First-principles data

Task: estimate the HISS+SOC result for the (100) surface of CsLi2Sb in Pmmn (4.8 Å film).
Answer: computed E_g 1.5 eV

Q: What does PBEsol give for Pd substituting for Si in hexagonal WSi2 in P6222 (1 in 18)?
A: The ΔE_sub is 0.3 eV.

Q: What does r2SCAN give for SrNiS2O in Cmcm, #63?
A: The ΔE_f is -1.3 eV atom⁻¹.

Q: What does r2SCAN give for a neutral Sb vacancy (next to 3 Cu) in Ba2PtCuSb2 in P-6m2 (24-atom cell)?
A: The mean outward relaxation of the nearest neighbours around the defect is 0.408 Å and the maximum atomic displacement in the host lattice is 0.408 Å.

Q: What does r2SCAN give for Sr2AlGeAs in P21/m, #11?
A: The m_e* is 0.42 m0.

Q: What does HSE06 give for H8N2ClF in F-43m?
A: The mass density is 1.567 g/cm3, the ⟨d_NN⟩ is 1.212 Å, the length of lattice vector a is 7.268 Å, the average bond length from F to its 4 closest atoms is 2.113 Å and the average bond length from Cl to its 4 closest atoms is 2.117 Å.

Task: estimate the r2SCAN result for Ta4Ru3Al in P4/mmm, #123.
Answer: length of lattice vector a 3.013 Å, lattice constant c 14.20 Å, mass density 13.58 g/cm3, ⟨d_NN⟩ 2.732 Å and minimum interatomic distance 2.641 Å

Task: estimate the SevenNet-l3i5 (machine-learned potential) result for La4CoBi2 in I4/mmm, #139.
Answer: c44 3.69 GPa, ν_H 0.413, longitudinal acoustic velocity (polycrystalline average) 2.942 km/s, v_t (polycrystal) 1.133 km/s and Debye characteristic temperature from elastic data 118.5 K

Task: estimate the PBEsol result for the point defect In_{Si} (site 3 of 3) in Fe11Si5 in Pm-3m, #221 (1 in 10).
Answer: DOS within ~0.4 eV of E_F 0.816 states/eV per atom, spin polarization near E_F 35.17 %, total spin moment per cell 23.66 μ_B and largest atomic spin magnetic moment 2.608 μ_B

Task: estimate the BEEF-vdW result for Zn substituting for Ga in MnGaGe in P4/nmm (1 in 8).
Answer: DOS within ~0.4 eV of E_F 0.518 states/eV per atom, spin polarization near E_F 6.28 %, total spin moment per cell 17.73 μ_B and largest atomic spin magnetic moment 2.372 μ_B

Q: What does r2SCAN give for the (010) CsRbAuP surface in Ama2, #40 (11.4 Å film)?
A: The ⟨d_NN⟩ is 2.856 Å, the slab thickness between the outermost nuclei is 12.38 Å and the minimum interatomic distance is 2.346 Å.

Task: estimate the r2SCAN result for the neutral point defect Nb_{Ta} in ordered Ta0.5Nb0.5C in P4/nmm, #129 (32-atom cell).
Answer: DOS within ~0.4 eV of E_F 0.326 states/eV per atom